Calculated properties

crystal	symmetry	system	theory	remark	result
orthorhombic MgBeZn3Se5	Imm2	-	DFT (PBEsol)	-	effective mass of electrons 0.14 mₑ
tetragonal CrCo6Sn	P4/mmm	-	PET-OMat-S (machine-learned potential)	-	lowest zone-center optical phonon frequency (negative if imaginary) 118.2 cm-1
SrCa3Ti4O12	Amm2	-	DFT (PBEsol)	-	formation energy -3.2 eV/atom
trigonal Ti3Ru3C4	P3m1	-	MACE-MPA-0 (machine-learned potential)	doubtful: it relaxed to a cell whose proportions differ from the given one's by over 8%	formation energy 0.0 eV/atom
triclinic CuMnO2	P-1	ε_biax = +2% in the (001) plane	DFT (PBEsol)	doubtful	directionally averaged hole effective mass (harmonic mean) 2.711 mₑ
hexagonal ordered W0.75Mo0.25S2	P-6m2	-	r2SCAN+D3(BJ)	doubtful: it includes the strain energy of another functional's geometry	formation energy -1.0 eV/atom
monoclinic SrAg2GeS3Se	P2_1	-	PBEsol+D3	doubtful: it includes the strain energy of another functional's geometry	energy relative to the P1 ordering 1.335 meV atom⁻¹
Mn2Fe3In4	P-3m1	at 12 GPa	rVV10	-	theoretical band-gap energy 0.0 eV